Task: estimate the PBEsol+DMFT result for the calcium ruthenium carbide CaRu2C2 (space group I4/mmm).
Answer: largest lasting moment of a d shell in the paramagnet 0.056 μB, largest instantaneous moment of a d shell 1.496 μB and mass enhancement of the quasiparticles 1.079